Calculated properties

| formula | case | theory | remark | result |
|---|---|---|---|---|
| aqueous-phase scission of the germanium–oxygen bond in Ge(OH)3-OGe(OH)3 (a molecular model for GeO2) by the F⁻ ion | associative pathway, 2 additional explicit waters, etchant concentration 1 mol/L | r2SCAN-D4/SMD//B3LYP-D4 | this method missed its lab check | ΔG‡(25 °C, largest rise from reactants or any earlier minimum) 52.6 kJ/mol; lg(k/s⁻¹) per bond from Eyring theory at 25 °C and c(etchant) = 1 mol/L 3.6 |
| H3O⁺-assisted hydrolysis of Al(OH)2(H2O)–PH2 (a cluster mimicking AlP) at the Al–P bond in water | 3 additional explicit water molecules, 1 M etchant, hydrolysis | DLPNO-CCSD(T)/CBS//B3LYP-D4 plus ωB97M-V/SMD solvation | this method missed its lab check; the metal has fewer neighbors than in many solids, so may react far more easily than its film; the metal may hold too few waters; ωB97M-V's barriers on metals are below measured ones | ΔG‡(25 °C, largest rise from reactants or any earlier minimum) 40.4 kJ/mol; lg(k/s⁻¹) per bond from Eyring theory at 25 °C and c(etchant) = 1 mol/L 5.7 |
| H3PO4-mediated hydrolytic scission of the Si–O bond in aqueous SiF3-OZr(OH)3 (a molecular model of zirconium silicate) | associative pathway, 3 additional explicit waters, etchant concentration 1 mol/L | r2SCAN-D4/SMD//B3LYP-D4 | this method missed its lab check; the metal has fewer neighbors than in many solids, so may react far more easily than its film; the metal may hold too few waters; forms with a further bridge, which can be much lower, were left out | ΔG‡(25 °C, largest rise from reactants or any earlier minimum, incl. off-path) 36.0 kJ/mol; lg(k/s⁻¹) per bond from Eyring theory at 25 °C and c(etchant) = 1 mol/L 6.5 |
| breaking by HF in the presence of H3O⁺, in water, of the Si-Si bond of an edge Si(OH)F-Si on a ten-atom silicon cage capped with H (a (100)-face cluster model of silicon) | explicit solvation by 3 extra waters, 1 molar etchant in preassociated form, associative channel, distinct from the lowest channel identified | PBE0-D3(BJ)/SMD//B3LYP-D4 | this method missed its lab check | ΔG‡(25 °C, largest rise from reactants or any earlier minimum) 94.3 kJ/mol |
| the aqueous cleavage of the Si-O bond of Si(OH)3-OGa(OH)2(H2O) (a cluster model of a silicate of Ga) by HF2⁻ | 3 further explicit waters, etchant at 1 mol/L, associative path | ωB97M-V/C-PCM//B3LYP-D4 | this method missed its lab check; the metal has fewer neighbors than in many solids, so may react far more easily than its film; the metal may hold too few waters; forms with a further bridge, which can be much lower, were left out | ΔG‡(25 °C, largest rise from reactants or any earlier minimum) 41.7 kJ/mol; lg(k/s⁻¹) per bond from Eyring theory at 25 °C and c(etchant) = 1 mol/L 5.5 |
| H3O⁺-assisted hydrolysis of Si(OSiH3)F2–OSiH3 (a cluster mimicking SiO2) at the Si–O bond in water | associative pathway, 2 additional explicit waters, etchant concentration 1 mol/L | r2SCAN-D4/SMD//B3LYP-D4 | this method missed its lab check; a lower path may exist; probably too high, as the hydronium must stay beside the bond | ΔG‡(25 °C, largest rise from reactants or any earlier minimum) 83.6 kJ/mol; lg(k/s⁻¹) per bond from Eyring theory at 25 °C and c(etchant) = 1 mol/L -1.8 |
| aqueous cleavage of the Si-O bond of Si(OH)2F-OH by F⁻ with NH4⁺ | explicit solvation by 3 extra waters, 1 molar etchant in preassociated form, associative channel, distinct from the lowest channel identified | PBE0-D3(BJ)/SMD//B3LYP-D4 | this method missed its lab check | ΔG‡(25 °C, largest rise from reactants or any earlier minimum) 56.3 kJ/mol |
| breaking of the Sn-O bond in a cluster model of SnO2, Sn(OH)3-OSn(OH)3, on reaction with H3PO4 in the aqueous phase | 1 further explicit water, etchant at 1 mol/L, an alternative to the lowest path found, a path on which the metal first binds the new group | LC-ωPBE-D3(BJ)/SMD//B3LYP-D4 | this method missed its lab check; the metal has fewer neighbors than in many solids, so may react far more easily than its film; the metal may hold too few waters; ωB97M-V's barriers on metals are below measured ones; forms with a further bridge, which can be much lower, were left out | ΔG‡(25 °C, largest rise from reactants or any earlier minimum) 44.8 kJ/mol |
| OH⁻-induced Ge-H bond rupture in the GeH(SiH3)2-H cluster of SiGe, with N(CH3)4⁺, in water | with 3 additional explicit waters, etchant as a preformed complex at 1 M, direct adduct-free alternative to the lowest pathway located | ωB97M-V/SMD//B3LYP-D4 | this method missed its lab check; ωB97M-V's barriers for Ge and SiGe are far above those from measured etch rates | ΔG‡(25 °C, largest rise from reactants or any earlier minimum) 124.9 kJ/mol |
| Ge-F cleavage step Ge(OH)3-F + HF + H3O⁺ in water | associative reaction path, 1 M etchant as a preformed complex, 3 added explicit waters | PBE0-D3(BJ)/SMD//B3LYP-D4 | this method missed its lab check | ΔG‡(25 °C, largest rise from reactants or any earlier minimum, incl. off-path) 36.2 kJ/mol; log10 of the Eyring rate constant per bond (s⁻¹) at 25 °C and 1 M preassociated etchant 6.4 |
| OH⁻-induced splitting of the Si–N bond of the water-solvated silicon nitride cluster SiF3-N(SiH3)2 | 6 extra explicit H2O, [etchant] = 1 M, associative alternative to the lowest pathway found | r2SCAN-D4/SMD//B3LYP-D4 | this method missed its lab check; rough, as a constrained structure stands in for a saddle; ωB97M-V's Si-N barriers are far below those from measured etch rates | ΔG‡(25 °C, largest rise from reactants or any earlier minimum) 69.0 kJ/mol |
| reaction in which H2SO5 in water oxidizes the germanium–silicon bond of the SiGe model cluster GeH(OH)2-SiH3 | nonconcerted oxidation, 3 additional explicit H₂O, 1 M preformed etchant complex | ωB97M-V/C-PCM//B3LYP-D4 | this method missed its lab check; ωB97M-V's barriers for Ge and SiGe are far above those from measured etch rates | ΔG‡(25 °C, largest rise from reactants or any earlier minimum) 79.0 kJ/mol; log10 of the Eyring rate constant per bond (s⁻¹) at 25 °C and 1 M preassociated etchant -1.0 |
| the aqueous cleavage of the Si-H bond of SiH(SiH3)2-H (a cluster model of silicon) by HF | no further explicit waters, etchant at 1 mol/L, direct path with no adduct | PBE0-D3(BJ)/SMD//B3LYP-D4 | this method missed its lab check | ΔG‡(25 °C, largest rise from reactants or any earlier minimum) 168.7 kJ/mol; lg(k/s⁻¹) per bond from Eyring theory at 25 °C and c(etchant) = 1 mol/L -16.8 |
| cleavage of the Si–N bond of the silicon nitride cluster model Si(NH2)3-NH2 by H3PO4 in aqueous solution | associative pathway, 2 additional explicit waters, etchant concentration 1 mol/L | ωB97M-V/SMD//B3LYP-D4 | this method missed its lab check; ωB97M-V's Si-N barriers are far below those from measured etch rates | ΔG‡(25 °C, largest rise from reactants or any earlier minimum) 44.7 kJ/mol; lg(k/s⁻¹) per bond from Eyring theory at 25 °C and c(etchant) = 1 mol/L 5.0 |
| H3O⁺-assisted hydrolysis of GeH(SiH3)2–SiH3 (a cluster mimicking SiGe) at the Ge–Si bond in water | dissociative alternative pathway (not the lowest found), 3 added explicit waters, etchant concentration 1 M | ωB97M-V/SMD//B3LYP-D4 | this method missed its lab check; rough, as a constrained structure stands in for a saddle; ωB97M-V's barriers for Ge and SiGe are far above those from measured etch rates | ΔG‡(25 °C, largest rise from reactants or any earlier minimum) 209.6 kJ/mol |
| Si-N bond cleavage in Si(NH2)3-N(SiH3)2 (silicon nitride cluster model) by H2O2 in water, O-O bond of H2O2 retained | 3 extra explicit H2O, [etchant] = 1 M, associative alternative to the lowest pathway found | ωB97M-V/SMD//B3LYP-D4 | this method missed its lab check; ωB97M-V's Si-N barriers are far below those from measured etch rates | ΔG‡(25 °C, largest rise from reactants or any earlier minimum) 81.0 kJ/mol |
| the aqueous cleavage of the Ge-O bond of Ge(OH)3-OH by OH⁻ | 3 further explicit waters, etchant at 1 mol/L, associative path | r2SCAN-D4/SMD//B3LYP-D4 | this method missed its lab check | ΔG‡(25 °C, largest rise from reactants or any earlier minimum) 38.2 kJ/mol; lg(k/s⁻¹) per bond from Eyring theory at 25 °C and c(etchant) = 1 mol/L 6.1 |
| cleavage of the Si–N bond of the silicon nitride cluster model Si(OH)3-NH2 by NH3 in aqueous solution | associative pathway, 3 additional explicit waters, etchant concentration 1 mol/L | ωB97M-V/SMD//B3LYP-D4 | this method missed its lab check; ωB97M-V's Si-N barriers are far below those from measured etch rates | ΔG‡(25 °C, largest rise from reactants or any earlier minimum) 50.8 kJ/mol; lg(k/s⁻¹) per bond from Eyring theory at 25 °C and c(etchant) = 1 mol/L 3.9; Eyring log(k2/M⁻¹ s⁻¹) per bond at 25 °C and infinite dilution 3.9 |
| the aqueous cleavage of the Ti-O bond of TiF3-OTi(OH)3 (a cluster model of TiO2) by H3PO4 | 3 further explicit waters, etchant at 1 mol/L, an alternative to the lowest path found, a path on which the metal first binds the new group | r2SCAN-D4/SMD//B3LYP-D4 | this method missed its lab check; the metal has fewer neighbors than in many solids, so may react far more easily than its film; the metal may hold too few waters; ωB97M-V's barriers on metals are below measured ones; forms with a further bridge, which can be much lower, were left out | ΔG‡(25 °C, largest rise from reactants or any earlier minimum) 57.0 kJ/mol |
| joint HF–HCl attack on the Si-O bond of Si(OH)F2-OH in water | associative reaction path, 1 M etchant as a preformed complex, 3 added explicit waters | DLPNO-CCSD(T)/CBS//B3LYP-D4 plus ωB97M-V/SMD solvation | this method missed its lab check | ΔG‡(25 °C, largest rise from reactants or any earlier minimum) 43.6 kJ/mol; log10 of the Eyring rate constant per bond (s⁻¹) at 25 °C and 1 M preassociated etchant 5.2 |
| reaction in which H2O2 in water oxidizes the indium–arsenic bond of the InAs model cluster In(OH)2(H2O)-AsH2 | stepwise oxidative pathway, 1 M etchant, 6 added explicit waters | ωB97M-V/C-PCM//B3LYP-D4 | this method missed its lab check; probably too high, as this functional overestimates saddles with a long O-O bond; the metal has fewer neighbors than in many solids, so may react far more easily than its film; the metal may hold too few waters; ωB97M-V's barriers on metals are below measured ones | ΔG‡(25 °C, largest rise from reactants or any earlier minimum) 115.4 kJ/mol; lg(k/s⁻¹) per bond from Eyring theory at 25 °C and c(etchant) = 1 mol/L -7.4 |
| OH⁻-mediated Mo–O bond scission in the MoO3 model cluster MoO2(OH)-OMoO2OH in water | 2 additional explicit water molecules, 1 M etchant, hydrolysis | ωB97M-V/C-PCM//B3LYP-D4 | this method missed its lab check; the metal has fewer neighbors than in many solids, so may react far more easily than its film; the metal may hold too few waters; ωB97M-V's barriers on metals are below measured ones; forms with a further bridge, which can be much lower, were left out | ΔG‡(25 °C, largest rise from reactants or any earlier minimum) 14.8 kJ/mol; lg(k/s⁻¹) per bond from Eyring theory at 25 °C and c(etchant) = 1 mol/L 10.2 |
| wet-etch step in which aqueous OH⁻ breaks the Si-H bond of the silicon model cluster Si(SiH3)3-H | 1 further explicit water, 1 mol/L etchant, associative path other than the lowest one found | LC-ωPBE-D3(BJ)/SMD//B3LYP-D4 | this method missed its lab check; with so few waters the barrier may be far off | ΔG‡(25 °C, largest rise from reactants or any earlier minimum) 62.7 kJ/mol |
| the aqueous oxidation of the Si-Ge bond of SiH2(GeH3)-GeH3 (a cluster model of SiGe) by HO2⁻ | 1 further explicit water, etchant at 1 mol/L, multistep oxidation | DLPNO-CCSD(T)/CBS//B3LYP-D4 plus ωB97M-V/SMD solvation | this method missed its lab check; with so few waters the barrier may be far off; ωB97M-V's barriers for Ge and SiGe are far above those from measured etch rates | ΔG‡(25 °C, largest rise from reactants or any earlier minimum) 36.6 kJ/mol; lg(k/s⁻¹) per bond from Eyring theory at 25 °C and c(etchant) = 1 mol/L 6.4 |